crystal, symmetry, method, result
YPt3B (yttrium platinum boride), No. 99, DFT (r2SCAN), principal component of the electric field gradient at the yttrium site 2.26 ×10²¹ V/m²; asymmetry parameter of the electric field gradient at Y 0.00; principal component of the electric field gradient at the boron site -0.83 ×10²¹ V/m²; asymmetry parameter of the electric field gradient at B 0.00; absolute value of eQV_zz/h at the boron nucleus 0.814 MHz; highest zero-field quadrupole resonance frequency of the B nuclei 0.407 MHz
Rb3(O2)F2, No. 71, DFT (r2SCAN), theoretical minimum direct energy gap 1.05 eV
CeVO4Cl, No. 12, DFT (r2SCAN), enthalpy of formation -2.88 eV per atom
Ca2Ni2Si (calcium nickel silicide), No. 43, DFT (r2SCAN), maximum ρλ over the transport axes 67.3 ×10⁻¹⁶ Ω m²